transition-state theory on PBEsol with r2SCAN+rVV10's prefactor predicts that Co adatom at a close-packed Mo(110) step (remark: the same calculation in r2SCAN+rVV10 missed its lab check on barriers; functionals disagree on its spin) has a Γ_hop per path for step descent at 25 °C of 8.4e-07 s⁻¹, a Γ_hop per path for step descent at 100 °C of 0.0045 s⁻¹, a Γ_hop per path for step descent at 250 °C of 80 s⁻¹ and a Γ_hop per path for step descent at 400 °C of 18000 s⁻¹.
r2SCAN on r2SCAN+rVV10 geometries gives a C atom (in C11H24HfN3; bonded to 3 H and N; C-N 1.47 Å; one of 2 alike) of reacted HfCp(NMe2)3 (turned into C11H24HfN3 (with H from the slab, on Hf and O)) on hydroxylated m-HfO2(001) slab with 7.6 bridge-bonded OH per nm² of surface (adsorption density 0.95 nm⁻²) (remark: other products may be lower) an atoms-in-molecules (AIM) charge on C in the ground state of 0.41 e, a Bader charge on C in the core-hole state, including the charge of the hole of -0.76 e, a Bader electrons gained by the adsorbate upon core-hole creation (overestimates the charge transfer) of 0.13 and a full span of initial-state C 1s XPS shifts within the set of like atoms (highest − lowest) of 0.09 eV.
r²SCAN gives WC (space group P-6m2) (WC-type structure, under a constant hydrostatic pressure of 4 GPa, in shear on (0001) along [1-100], other stresses relaxed, stress and strain counted from the hydrostatic state) a strain perpendicular to the slip plane at a shear strain of 1.4% of 0.0 %, a strain perpendicular to the slip plane at a shear strain of 3.5% of 0.0 %, a strain perpendicular to the slip plane at a shear strain of 7% of 0.2 %, a strain perpendicular to the slip plane at a shear strain of 10.5% of 0.4 %, a strain perpendicular to the slip plane at a shear strain of 12.2% of 0.5 % and a strain perpendicular to the slip plane at a shear strain of 14% of 0.7 %.
r2SCAN ΔSCF on r2SCAN+rVV10 geometries gives an F atom (bonded to Mo; one of 3 alike) of intact adsorbed MoF6 on fluorinated wurtzite ZnO(10-10), with 11.9 F per nm² (coverage 0.75 per nm²) (remark: its lab check passed, but had no case like this; the surface is metastable, as it has a lower form; partly dissociated, with a bond stretched by over 18%; at best metastable, as a reacted form is lower; a bond of the surface opens; less sure, as electrons probably drifted into a level that the hole pulls down) a BE(F 1s) relative to E_vac of the surface prior to adsorption (single-line experimental calibration) of 691.66 eV.
r²SCAN predicts that a Ga atom (neighbours O at 1.85, 1.87 and 1.87 Å; H at 1.60 Å; nearest metal Ga at 3.08 Å; 1.6 Å from the defect) at an O vacancy holding two H (charge 0; as two H on metals; the missing O was bonded to 3 Ga; nearest metals Ga at 1.7 Å, Ga at 2.1 Å, Ga at 2.9 Å, Ga at 3.2 Å and Ga at 3.5 Å) in Ga2O3 with an amorphous structure (remark: such values missed their lab check; a learned potential made the glass; the sign means little, as η is near 1) has a ⁷¹Ga NMR quadrupolar coupling parameter C_Q of 12.4 MHz and a quadrupole asymmetry parameter η of 0.97.
r2SCAN+rVV10 gives wurtzite GaN with 4.17% Li and 4.17% Ta on the cation sublattice (fully relaxed, single Ga44Li2Ta2N48 SQS, single domain) (remark: not checked against measurements) a piezoelectric coefficient e33 of 0.87 C m⁻², a piezoelectric coefficient e31 of -0.42 C m⁻², a piezoelectric coefficient e15 of -0.28 C m⁻² and a substrate-clamped piezoelectric coefficient (e31,f) of -0.66 C m⁻².
r2SCAN+rVV10 predicts that the band of the symmetric N-H stretch of NH2 bonded to two Ru (2 modes per cell) at the reacting site after the step N2H4 → NH2* + NH2* (N2H4 dissociates at its N-N bond) on bare Ru(0001) surface (cell covering 1.0 square nanometres) (remark: such values missed their lab check in r2SCAN+rVV10; the product may have lower forms) has an intensity-weighted centroid of the harmonic frequencies of 3405 cm^-1, an anharmonic frequency (Morse estimate) of 3235 cm^-1 and a harmonic wavenumber after deuteration (H → D) of 2459 cm^-1.
PBEsol on r2SCAN+rVV10 geometries gives perovskite-structured LaLuO3 ((111) film at 0% biaxial strain, space group Pnma, pseudocubic axes a ≤ b ≤ c) (remark: not checked against measurements) an average Born effective charge of La along the a axis of 4.30 e, a mean lanthanum dynamical effective charge along the b axis of 4.30 e, a Born effective charge along c averaged over all La ions of 3.81 e, an average Born effective charge of Lu along the a axis of 3.84 e, a mean lutetium dynamical effective charge along the b axis of 3.84 e and a Born effective charge along c averaged over all Lu ions of 3.80 e.
HISS predicts that an O vacancy with added NH near the interface of amorphous HfO2 on amorphous InGa3Zn2O8 (0.2 Å into the amorphous HfO2 from interface 1) (remark: one site in one model; includes a wider rearrangement of the stack; a lower structure may be missing; the passivant doesn't stay bonded at the defect; not checked against measurements) has an energy released on binding a free NH radical with the Fermi level at the top of the amorphous InGa3Zn2O8 valence band of 12.96 eV and an energy released on attaching a gas-phase NH radical with E_F midway between the VBM and CBM of amorphous InGa3Zn2O8 of 5.34 eV.
G0W0@ωB97X-D3(BJ)//ωB97X-D3(BJ) gives gaseous ZnMe2(NH3) (name: amminedimethylzinc) a binding energy of occupied level 1 counted down from the HOMO, degenerate levels counted once of 8.7 eV.
r²SCAN predicts that GaN (P63mc) with Hg on 2.78% of the Ga sites (1.2×10²¹ cm⁻³) (periodic array of neutral dopants, at the undoped r2SCAN lattice, no spin-orbit coupling) (remark: not checked against measurements; its carriers are neither clearly free nor bound; the valence band edge is ill-defined) has a theoretical average minority-spin in-gap impurity band energy relative to the VBM of 0.21 eV, a theoretical bottom of the dopant-induced minority-spin band in the bandgap, referenced to the top of the valence band of -0.03 eV, a theoretical energy from the top of the valence band to the top of the minority-spin impurity band within the bandgap of 0.45 eV, an occupancy of the minority-spin in-gap impurity band of 50 %, a projection of the spin-down (minority) in-gap impurity band onto the Hg atom of 15 % and a proportion of the impurity-induced minority-spin gap states on the mercury atom's nearest neighbours of 42 %.
r²SCAN gives the carbon–tungsten complex (C_O–W_Hf) in HfZrO4 (space group Pc, No. 7) (polar orthorhombic, layer-by-layer Hf/Zr ordering on (001), defect charge -2, O site (nearest neighbors: 2 Hf at 2.13–2.25 Å, 2 Zr at 2.13–2.26 Å)) (remark: such values missed their lab check, which had only other elements) an initial-state Zr 3d core-level shift ΔE_B with respect to the perfect crystal for the atom at 2.6 Å from the defect centre of -0.52 eV, an initial-state Zr 3d core-level shift ΔE_B with respect to the perfect crystal for the atom at 2.8 Å from the defect centre of -0.64 eV, an initial-state Zr 3d core-level shift ΔE_B with respect to the perfect crystal for the atom at 3.5 Å from the defect centre of -0.71 eV, an initial-state Zr 3d core-level shift ΔE_B with respect to the perfect crystal for the atom at 3.6 Å from the defect centre of -0.45 eV and an initial-state Zr 3d core-level shift ΔE_B with respect to the perfect crystal for the atom at 4.2 Å from the defect centre of -0.52 eV.
HSE06 on r2SCAN geometries predicts that Cr on Al's site at the threading mixed (a+c) dislocation in AlN (space group P63mc) (Burgers vector 1/3⟨11-23⟩, line along [0001], glide plane (1-100), lowest core structure found, one defect per 10.0 Å of line) (remark: not checked against measurements) has a (0/-1) transition level above the bulk valence band maximum for the defect in bulk material of 3.58 eV and a (-1/-2) transition level above the bulk valence band maximum for the defect in bulk material of 5.11 eV.
r2SCAN+rVV10//rev-vdW-DF2 gives CH3CCHC(CH3)O* → CH3CCHCCH3* + O* on the Al-terminated Ni2Al3(10-11) surface (remark: not checked against measurements) a Δ_rE for separately adsorbed species of -1.59 eV.
PBEsol on r2SCAN geometries gives Li migration by the vacancy mechanism in NbC (space group Fm-3m) (on Nb's site, paired with a vacancy of Nb) (remark: not checked against measurements; the ideal crystal is unstable in this method; may not be converged with the cell's size) a binding energy of the solute–vacancy pair (positive values mean binding) of -0.26 eV.
ωB97M-V//ωB97X-D3(BJ) gives B(CH3)3 + N2H4 → B(CH3)2(NHNH2) + CH4 (gas-phase protonolysis) a H(products) − H(reactants) at 298 K of -137.0 kJ/mol, a reaction free energy ΔG at 100 °C and 1 bar of -128.8 kJ/mol, a reaction free energy ΔG at 200 °C and 1 bar of -127.1 kJ/mol, a reaction free energy ΔG at 300 °C and 1 bar of -125.4 kJ/mol and a reaction free energy ΔG at 400 °C and 1 bar of -123.7 kJ/mol.
r2SCAN+rVV10//rev-vdW-DF2 predicts that SiH2CH3 adsorbed on Ni-terminated δ-Ni2Si(100) (axes b < a < c) precovered with 7.6 CH3 per nm² (1.05 nm² of surface per periodic cell) (remark: the same calculation in rev-vdW-DF2 missed its lab check on clean surfaces; the surface itself rearranges; the layer rearranges into a higher form than its reference, and a lower one may exist; the search may have missed a lower arrangement of the layer) has an E_form (ref. CH4(g), SiH4(g), H2(g)) of 0.23 eV and a ΔE_ads relative to the clean surface (positive = weaker adsorption) of 2.28 eV.
LAK on r2SCAN geometries gives ZnS in the cubic F-43m structure with 1.56% of the Zn atoms replaced by Al (4.0×10²⁰ cm⁻³) (non-SOC calculation, ordered array of neutral impurities, host at its undoped r2SCAN lattice constants) (remark: not checked against measurements) an E_F − E_CBM of the pure host at equal electron concentration with a homogeneous compensating background charge of 0.680 eV.
r2SCAN + T-matrix and Boltzmann transport gives an interstitial nickel atom (Ni_i) in bixbyite In2O3 (charge state +4, free-carrier scattering neglected) (remark: this method missed its lab check on dopants that give free carriers; the defect's scattering is probably a little low; rough, as it's largely extrapolated to long waves) a lattice thermal conductivity κ_L (300 K, 1e21 defects/cm³) of 3.49 W m-1 K-1.
PBEsol on HSE06 geometries gives Ga on Zr's site next to Ga on Zr's site in monoclinic ZrO2 (space group P21/c) (charge -1, spin 1/2, about C1 symmetry, nucleus: O with 2 Zr at 2.02 to 2.04 Å and 1 Ga at 2.07 Å, 2.56 Å from the atom with the most spin) (remark: this charge is never the stable one) a ¹⁷O A_iso of -5.72 MHz, a ¹⁷O dipolar hyperfine coupling T (A∥ = a_iso + 2T) of -11.7 MHz, a ¹⁷O C_Q of -0.97 MHz and a Voronoi spin population of the atom of 0.073 electrons.
DFT-LDA predicts that a bilayer of BiTeI (Te-Bi-I from the bottom) in AbC BaC stacking (atomic planes listed from the bottom, A/B/C for anions and a/b/c for cations) (remark: not checked against measurements) has a VBM relative to the vacuum level above of -5.926 eV and a conduction-band minimum (CBM) measured from the upper-surface vacuum level of -4.754 eV.
ωB97M-V without VV10//ωB97X-D3(BJ) gives gaseous WCl5(NMe3) (name: pentachloro(trimethylamine)tungsten) (remark: not checked against measurements) an α_iso (static, electronic) of 24.7 Å³.
transition-state theory on r2SCAN+rVV10 gives the reaction Si-C + HBr → Si-Br + H-C of one molecule with one Si-C bond in a-SiC:H (42 at.% H, Si40C44H60) (reacting bond 1.88 Å long, chosen for a low transition-state energy, attacked atom Si bonded to 3 C and 1 Si, leaving atom C bonded to 2 H and 2 Si, angles 111°, 111° and 112° to the bond) (remark: not checked against measurements; the glass is a bond-switching model; no tunnelling or back reaction) a log10 of the pre-exponential factor in s⁻¹ at 25 °C, including the zero-point contribution of 13.4, a log10 of the rate constant in s⁻¹ from the pre-reaction complex at 400 °C of 6.9, a log10 of the reaction rate per bond in s⁻¹ at 400 °C, in equilibrium with the gas at 1 bar of 1.5, a log10 of the pre-exponential factor in s⁻¹ at 400 °C, including the zero-point contribution of 13.1, a log10 of the rate constant in s⁻¹ from the pre-reaction complex at 900 °C of 9.4 and a log10 of the reaction rate per bond in s⁻¹ at 900 °C, in equilibrium with the gas at 1 bar of 3.4.
HSE06 on r2SCAN geometries predicts that Cu_i at a pure-edge threading dislocation with b = 1/3⟨11-20⟩ in GaN (space group P63mc, No. 186) (Burgers vector 1/3⟨11-20⟩, line along [0001], glide plane (1-100), core structure: 8 ring, one defect per 10.4 Å of line) (remark: the same calculation in r2SCAN missed its lab check in Si; the clean core has a lower form, which was corrected for; the core shifts or is rebuilt, so it depends on the defects' spacing) has an E_b to the dislocation (E_b > 0 attractive), E_F − E_VBM = 0.65 eV of 4.28 eV and an E_b to the dislocation (E_b > 0 attractive), E_F − E_VBM = 2.84 eV of 5.80 eV.